{"compound": "MnTl3Na3Cl8", "space_group": "R-3m, rhombohedral", "method": "r2SCAN+U+rVV10", "mean Bader charge (Na) [e]": 0.88, "mean Bader charge (Tl) [e]": 0.73, "mean Bader charge (Mn) [e]": 1.46, "mean Bader charge (Cl) [e]": -0.79}
{"compound": "Pd13V2", "space_group": "P-1, triclinic", "method": "r²SCAN", "states at the Fermi level per eV per atom of its element (V 3d)": 1.52, "states at the Fermi level per eV per atom of its element (Pd 4d)": 0.67}
{"compound": "Pd6Mg5P", "space_group": "Cmmm, orthorhombic", "method": "r²SCAN", "unscreened plasma energy of free electrons [eV]": 4.99, "least unscreened plasma energy over polarisations [eV]": 4.67, "lowest plasmon [eV]": 15.37, "plasmonic quality −ε1/ε2 at 633 nm": 0.64, "sunlight absorbed by an opaque piece [%]": 34, "daylight through a 10 nm film [%]": 40}
{"compound": "ordered NbSeI0.5Cl0.5", "space_group": "Imm2, orthorhombic", "method": "r2SCAN+rVV10", "field gradient Vzz (I) [×10²¹ V/m²]": -17.6, "field gradient's asymmetry (I)": 0.22, "quadrupole coupling size (I) [MHz]": 293, "highest NQR line (I) [MHz]": 87.1, "field gradient Vzz (Cl) [×10²¹ V/m²]": -7.41, "field gradient's asymmetry (Cl)": 0.09}